Simulation summary

Task: estimate the r2SCAN+D3(BJ) result for SnTiNb2S8 (space group C2) (remark: doubtful: the cells may differ in a second way, such as a distortion that only some of them made, so their differences needn't come from the stated change).
Answer: mean nearest-neighbour distance 2.448 Å

Q: What does r2SCAN give for the (110) surface plane of W₂Pt₃Pd (space group Pmm2, No. 25) (4.5 Å film)?
A: The mean nearest-neighbour distance is 2.598 Å, the extent of the slab's atomic coordinates along the surface normal is 2.374 Å and the minimum nearest-neighbour distance is 2.466 Å.

Q: What does HSE06+D3 give for an atomically thin sheet of barium pyroselenite (space group C2/c, No. 15) (2 layers)?
A: The mean nearest-neighbour distance is 1.827 Å, the thickness t measured between outermost atomic centres is 9.345 Å and the avg. interlayer spacing is 5.947 Å.

Q: What does r2SCAN give for the (100) surface plane of osmium ditelluride (space group Pnnm, No. 58) (21.1 Å film)?
A: The mean nearest-neighbour distance is 2.611 Å, the extent of the slab's atomic coordinates along the surface normal is 20.94 Å and the minimum nearest-neighbour distance is 2.509 Å.

Q: What does HSE06 give for the (100) surface plane of BaZrN₂ (space group P4/nmm, No. 129) (4.1 Å film)?
A: The mean nearest-neighbour distance is 2.143 Å, the extent of the slab's atomic coordinates along the surface normal is 2.442 Å and the minimum nearest-neighbour distance is 1.980 Å.

Q: What does r2SCAN give for the (11-20) surface plane of LaNiGe (space group P6₃/mmc, No. 194) (8.2 Å film)?
A: The mean nearest-neighbour distance is 2.558 Å, the extent of the slab's atomic coordinates along the surface normal is 6.387 Å and the minimum nearest-neighbour distance is 2.328 Å.

Q: What does PBEsol give for a film, in (110) orientation, of PtAu₃ (about 8 Å thick ({100} on the underlying cubic axes), with Cu for the outermost Au)?
A: The mean nearest-neighbour distance is 2.588 Å, the thickness t measured between outermost atomic centres is 5.570 Å and the shortest interatomic distance between a substituted site and the remainder of the film is 2.545 Å.

Task: estimate the r2SCAN result for the (110) surface plane of RuRhAl₂ (space group Fm-3m, No. 225) (6.3 Å film).
Answer: mean nearest-neighbour distance 2.551 Å, extent of the slab's atomic coordinates along the surface normal 4.184 Å and minimum nearest-neighbour distance 2.536 Å

Task: estimate the r2SCAN result for the (10-10) surface plane of TiNiSi (space group P-62m, No. 189) (20.9 Å film).
Answer: mean nearest-neighbour distance 2.402 Å, extent of the slab's atomic coordinates along the surface normal 19.94 Å and minimum nearest-neighbour distance 2.283 Å

Q: What does PBEsol give for a (110) film of MgZrAg (about 12 Å thick (on the ordered crystal's own axes), with Zn for the outermost Ag)?
A: The mean nearest-neighbour distance is 2.819 Å, the thickness t measured between outermost atomic centres is 9.684 Å and the shortest interatomic distance between a substituted site and the remainder of the film is 2.819 Å.

Task: estimate the r2SCAN result for the (010) surface plane of Ca₂AlSi (space group Amm2, No. 38) (19.9 Å film).
Answer: mean nearest-neighbour distance 2.822 Å, extent of the slab's atomic coordinates along the surface normal 18.13 Å and minimum nearest-neighbour distance 2.457 Å

Task: estimate the PBEsol result for the (100) surface of NdScGe (space group I4/mmm) (6.4 Å film).
Answer: mean nearest-neighbour distance 2.892 Å, extent of the slab's atomic coordinates along the surface normal 4.931 Å and minimum nearest-neighbour distance 2.733 Å